We ran r2SCAN+rVV10 on a C atom (bonded to 2 H, C and Al; one of 3 alike) of intact adsorbed AlEt3 on amorphous SiO2 with 4.1 OH groups/nm² (surface concentration Γ = 0.69 nm⁻²) (remark: one small patch, and a learned potential made the glass; the surface is metastable, as it has a lower form; at best metastable, as a reacted form is lower) and found that its C-H bond distance is 1.10 Å, its internuclear distance of the carbon-carbon bond is 1.54 Å, its C-Al bond distance is 1.98 Å and its perpendicular height above the outermost heavy atom of the adsorbate-free substrate is 0.5 Å. We ran r2SCAN+rVV10 on a C atom (in a molecule with no bond to the surface; bonded to 3 H and Si; C-Si 1.84 Å) of intact adsorbed SiMe3Cl on amorphous Al2O3 with 7.2 OH groups/nm² (surface concentration Γ = 0.90 nm⁻²) (remark: one small patch, and a learned potential made the glass; the surface is metastable, as it has a lower form; at best metastable, as a reacted form is lower) and found that its C-H bond distance is 1.09 Å and its perpendicular height above the outermost heavy atom of the adsorbate-free substrate is -0.3 Å. When a C atom (in C4H10Al; bonded to 2 H, C and Al; one of 2 alike) of reacted AlEt3 (split into C4H10Al (on Si) and C2H5 (on Si)) on bare Si(100), with buckled dimers (p(2×2)) (coverage 0.85 per nm²) is calculated with r2SCAN+rVV10 (remark: other products may be lower), the C-H bond distance is 1.10 Å, the internuclear distance of the carbon-carbon bond is 1.53 Å, the C-Al bond distance is 1.98 Å and the perpendicular height above the outermost heavy atom of the adsorbate-free substrate is 3.2 Å. When a C atom (bonded to H and 2 C, and to Ru of the surface; one of 4 alike) of intact adsorbed aniline on bare (110) face of RuAl (surface concentration Γ = 1.00 nm⁻²) is calculated with r2SCAN+rVV10, the C-H bond distance is 1.08 Å, the shortest C–C bond length is 1.44 Å, the largest bond length d(C–C) is 1.46 Å, the C–Ru bond length to the surface is 2.19 Å and the perpendicular height above the outermost heavy atom of the adsorbate-free substrate is 2.2 Å. We ran r2SCAN+rVV10 on a C atom (bonded to H and 2 C, and to Hf of the surface) of intact adsorbed MgCp2 on hydroxylated m-HfO2(-111) with terminal and bridging OH coverages of 2.3 and 2.3 nm⁻² (surface concentration Γ = 0.76 nm⁻²) (remark: partly dissociated, with a bond stretched by over 18%) and found that its C-H bond distance is 1.09 Å, its shortest C–C bond length is 1.43 Å, its largest bond length d(C–C) is 1.44 Å, its C–Hf bond length to the surface is 2.58 Å and its perpendicular height above the outermost heavy atom of the adsorbate-free substrate is 1.0 Å. We ran r2SCAN+rVV10 on a C atom (bonded to 3 H and Pt; 6.3 Å above the adsorbate-free surface's top heavy atom) of intact adsorbed Pt(MeCp)Me3 on CoSi2(111) (bare, Si-Co-Si termination) (surface concentration Γ = 0.91 nm⁻²) and found that its C-H bond distance is 1.09 Å and its C-Pt bond distance is 2.05 Å. When a C atom (bonded to H and 3 C) of gaseous isobutane (gas phase, single molecule) is calculated with r2SCAN+rVV10, the C-H bond distance is 1.10 Å and the internuclear distance of the carbon-carbon bond is 1.53 Å. We ran r2SCAN+rVV10 on a C atom (bonded to 3 H and Si; one of 3 alike) of intact adsorbed SiMe3(OEt) on adsorbate-free Ru (0001) facet (surface concentration Γ = 0.99 nm⁻²) (remark: at best metastable, as a reacted form is lower) and found that its C-H bond distance is 1.09 Å, its C-Si bond distance is 1.87 Å and its perpendicular height above the outermost heavy atom of the adsorbate-free substrate is 5.2 Å. When a C atom (in C2H6Si; bonded to 3 H and Si) of the adsorbed product of the step SiMe3* → SiMe2* + Me* (earlier: SiMe3(NMe2) dissociates at its bond to NMe2) on adsorbate-free Mo (110) facet (surface concentration Γ = 0.89 nm⁻²) is calculated with r2SCAN+rVV10 (remark: the product may have lower forms), the C-H bond distance is 1.09 Å, the C-Si bond distance is 1.89 Å and the perpendicular height above the outermost heavy atom of the adsorbate-free substrate is 3.6 Å. We ran r2SCAN+rVV10 on a C atom (in CH3; bonded to 3 H, and to Si of the surface; one of 2 alike) of reacted AlMe2Cl (split into Al (on N), 2 × CH3 (on Si) and Cl (on Si)) on bare β-Si3N4 (0001) surface (surface concentration Γ = 0.67 nm⁻²) (remark: the surface is metastable, as it has a lower form; other products may be lower) and found that its C-H bond distance is 1.09 Å, its C–Si bond length to the surface is 1.87 Å and its perpendicular height above the outermost heavy atom of the adsorbate-free substrate is 1.4 Å. When a C atom (bonded to 3 H and Pt; C-Pt 2.03 Å; one of 2 alike) of intact adsorbed Pt(MeCp)Me3 on bare Ir(111) (coverage 0.98 per nm²) is calculated with r2SCAN+rVV10, the C-H bond distance is 1.09 Å and the perpendicular height above the outermost heavy atom of the adsorbate-free substrate is 6.1 Å.